DFT results

- KNbO3 in Amm2, +1.6% biaxial strain in the (010) plane, other dimensions held: PET-OMat-S+D3(BJ) (machine-learned potential) strain energy E_s 6.836 meV per atom, half-trace of the in-plane stress tensor (compression negative) 4.877 GPa
- NaAgF2 in P2_1/m, +2% uniaxial strain along [100], other dimensions held: r2SCAN strain energy E_s 1.610 meV per atom, tension-positive uniaxial stress 1.849 GPa
- hexagonal La2O3, +1.5% uniaxial strain along [1-100]: r2SCAN strain energy E_s 0.973 meV per atom, tension-positive uniaxial stress 1.251 GPa
- In2Al2N3Sb in Pm, +3% biaxial strain in the (100) plane, other dimensions held: PET-OMat-S (machine-learned potential) strain energy E_s 19.61 meV per atom, half-trace of the in-plane stress tensor (compression negative) 5.778 GPa
- InS in R-3m, -3% biaxial strain in the (0001) plane: rev-vdW-DF2 strain energy E_s 14.17 meV per atom, half-trace of the in-plane stress tensor (compression negative) -2.906 GPa
- AgSnSb in F-43m, +0.75% uniaxial strain along [001]: HISS+SOC strain energy E_s 0.234 meV per atom, tension-positive uniaxial stress 0.378 GPa
- Sn3TeSe5 in R3, -0.75% biaxial strain in the (0001) plane: r2SCAN+rVV10 strain energy E_s 1.179 meV per atom, half-trace of the in-plane stress tensor (compression negative) -0.934 GPa
- cubic antiperovskite Sr3PbO, -2% biaxial strain in the (110) plane: HISS+SOC strain energy E_s 9.134 meV per atom, half-trace of the in-plane stress tensor (compression negative) -2.772 GPa
- α-Bi2O3 in P2_1/c, +1.6% biaxial strain in the (001) plane: PBEsol strain energy E_s 3.049 meV per atom, half-trace of the in-plane stress tensor (compression negative) 1.767 GPa
- RbGeSbBr6 in P312, -1% uniaxial strain along [0001]: r2SCAN strain energy E_s 0.067 meV per atom, tension-positive uniaxial stress -0.056 GPa
- MgHfZnGa in Pmmm, +0.75% biaxial strain in the (010) plane: MACE-MPA-0 (machine-learned potential) strain energy E_s 0.845 meV per atom, half-trace of the in-plane stress tensor (compression negative) 0.994 GPa
- 2H-SiC in P6_3mc, +2.4% biaxial strain in the (11-20) plane: Tersoff (force field) strain energy E_s 19.11 meV per atom, half-trace of the in-plane stress tensor (compression negative) 12.62 GPa
- HfPtSi in F-43m, +1% uniaxial strain along [001]: LDA strain energy E_s 0.807 meV per atom, tension-positive uniaxial stress 1.446 GPa
- WMo2S4Te2 in Cm, +2% uniaxial strain along [010]: PET-OMat-S+D3(BJ) (machine-learned potential) strain energy E_s 4.061 meV per atom, tension-positive uniaxial stress 3.163 GPa
- GaAlP2 in R3m, +1.5% biaxial strain in the (0001) plane, other dimensions held: N12 strain energy E_s 5.848 meV per atom, half-trace of the in-plane stress tensor (compression negative) 3.224 GPa
- Mg3HgTe4 in P-43m, -1.5% uniaxial strain along [001]: PET-OMat-S (machine-learned potential) strain energy E_s 0.340 meV per atom, tension-positive uniaxial stress -0.226 GPa